Computed values

compound & space group & method & result \\
\hline
Ca2Pt4Zn3In & P-4m2 & r2SCAN meta-GGA & interband ε2 (3 eV) 8.6; interband ε2 (5 eV) 4.7 \\
Y$_3$RhCu$_3$ & C2/m & r2SCAN meta-GGA & interband ε2 (3 eV) 10; interband ε2 (5 eV) 5.6 \\
Ag$_5$ZnIn & P4/mmm & r2SCAN meta-GGA & interband ε2 (3 eV) 5.5; interband ε2 (5 eV) 3.6 \\
La$_2$Ni$_3$ & Cmce & r2SCAN meta-GGA & interband ε2 (3 eV) 16; interband ε2 (5 eV) 6.7 \\
Hf2MoGa & P4/mmm & r2SCAN meta-GGA & interband ε2 (3 eV) 26; interband ε2 (5 eV) 7.8 \\
AgPd$_2$Te$_3$ & P$\bar{3}$m1 & r2SCAN meta-GGA & interband ε2 (3 eV) 8.8; interband ε2 (5 eV) 5.8 \\
Mg$_4$GaSn$_3$ & Pmm2 & r2SCAN meta-GGA & interband ε2 (0.5 eV) 29; interband ε2 (0.75 eV) 18; interband ε2 (1 eV) 14; interband ε2 (1.25 eV) 18; interband ε2 (1.5 eV) 29; interband ε2 (2 eV) 31 \\
VSeS & R$\bar{3}$m & r2SCAN+rVV10 & interband ε2 (0.5 eV) 20; interband ε2 (0.75 eV) 17; interband ε2 (1 eV) 23; interband ε2 (1.25 eV) 18; interband ε2 (1.5 eV) 13; interband ε2 (2 eV) 14 \\
Sr$_2$CuAg$_3$ & Fmmm & r2SCAN meta-GGA & interband ε2 (3 eV) 4.8; interband ε2 (5 eV) 2.6 \\
Nb$_5$NiRu$_6$ & Immm & r2SCAN meta-GGA & interband ε2 (0.5 eV) 67; interband ε2 (0.75 eV) 45; interband ε2 (1 eV) 41; interband ε2 (1.25 eV) 35; interband ε2 (1.5 eV) 37; interband ε2 (2 eV) 37 \\
BaAgGa$_2$Sn & Imm2 & r2SCAN meta-GGA & interband ε2 (3 eV) 15; interband ε2 (5 eV) 5.1 \\
YGa & Cmcm & r2SCAN meta-GGA & interband ε2 (0.5 eV) 26; interband ε2 (0.75 eV) 26; interband ε2 (1 eV) 22; interband ε2 (1.25 eV) 18; interband ε2 (1.5 eV) 19; interband ε2 (2 eV) 14 \\
Li$_2$MgSbS$_4$ & Imma & r2SCAN meta-GGA & interband ε2 (3 eV) 2.8; interband ε2 (5 eV) 11 \\
La$_2$MgAu$_4$Zn$_3$ & P$\bar{4}$m2 & r2SCAN meta-GGA & interband ε2 (3 eV) 8.1; interband ε2 (5 eV) 7.6 \\
Nb$_5$GaSn$_2$ & I4/mcm & r2SCAN meta-GGA & interband ε2 (3 eV) 16; interband ε2 (5 eV) 7.9 \\
Zr$_3$Au$_2$Ga$_4$ & C2/m & r2SCAN meta-GGA & interband ε2 (3 eV) 17; interband ε2 (5 eV) 11 \\
Ti5O2 & C2/c & r2SCAN meta-GGA & interband ε2 (3 eV) 16; interband ε2 (5 eV) 8.1 \\
Nb$_5$Pt$_4$Au & P4/mmm & r2SCAN meta-GGA & interband ε2 (0.5 eV) 57; interband ε2 (0.75 eV) 37; interband ε2 (1 eV) 39; interband ε2 (1.25 eV) 38; interband ε2 (1.5 eV) 38; interband ε2 (2 eV) 28 \\
Y$_2$Ir$_2$Si & C2/c & r2SCAN meta-GGA & interband ε2 (0.5 eV) 58; interband ε2 (0.75 eV) 40; interband ε2 (1 eV) 31; interband ε2 (1.25 eV) 27; interband ε2 (1.5 eV) 21; interband ε2 (2 eV) 14 \\
Y$_6$SbTe$_3$S$_2$ & C2/m & r2SCAN+rVV10 & interband ε2 (3 eV) 5.5; interband ε2 (5 eV) 8.0 \\
ScZr3N & Pm-3m & r2SCAN meta-GGA & interband ε2 (3 eV) 19; interband ε2 (5 eV) 6.0 \\
Y$_2$RhIr & P4/mmm & r2SCAN meta-GGA & interband ε2 (0.5 eV) 85; interband ε2 (0.75 eV) 56; interband ε2 (1 eV) 33; interband ε2 (1.25 eV) 22; interband ε2 (1.5 eV) 15; interband ε2 (2 eV) 9.0 \\
hafnium digermanide (HfGe$_2$) & Fddd & r2SCAN meta-GGA & interband ε2 (3 eV) 20; interband ε2 (5 eV) 12 \\
Ca$_2$RhIr$_3$Sn$_4$ & P$\bar{4}$m2 & r2SCAN meta-GGA & interband ε2 (3 eV) 7.8; interband ε2 (5 eV) 5.7 \\
Sr$_2$PdZn$_4$Si$_3$ & P$\bar{4}$m2 & r2SCAN meta-GGA & interband ε2 (3 eV) 17; interband ε2 (5 eV) 7.4 \\
NbBe$_3$ & R$\bar{3}$m & r2SCAN meta-GGA & interband ε2 (0.5 eV) 60; interband ε2 (0.75 eV) 54; interband ε2 (1 eV) 38; interband ε2 (1.25 eV) 36; interband ε2 (1.5 eV) 32; interband ε2 (2 eV) 21 \\
Ba$_3$Ga$_2$Pb$_2$ & Immm & r2SCAN meta-GGA & interband ε2 (3 eV) 12; interband ε2 (5 eV) 5.4 \\
Y$_2$Mg$_3$Au$_2$ & C2/m & r2SCAN meta-GGA & interband ε2 (0.5 eV) 74; interband ε2 (0.75 eV) 57; interband ε2 (1 eV) 41; interband ε2 (1.25 eV) 27; interband ε2 (1.5 eV) 21; interband ε2 (2 eV) 14 \\
CuNi2O4 & Fd-3m & r2SCAN+U & interband ε2 (3 eV) 4.6; interband ε2 (5 eV) 2.4 \\
ScRh2B3 & Cmcm & r2SCAN meta-GGA & interband ε2 (3 eV) 17; interband ε2 (5 eV) 9.5 \\
Sc$_3$Pd$_4$Ga$_2$ & C2/m & r2SCAN meta-GGA & interband ε2 (3 eV) 12; interband ε2 (5 eV) 9.1 \\
TaPtGa & P6$_3$/mmc & r2SCAN meta-GGA & interband ε2 (0.5 eV) 29; interband ε2 (0.75 eV) 18; interband ε2 (1 eV) 26; interband ε2 (1.25 eV) 40; interband ε2 (1.5 eV) 28; interband ε2 (2 eV) 16 \\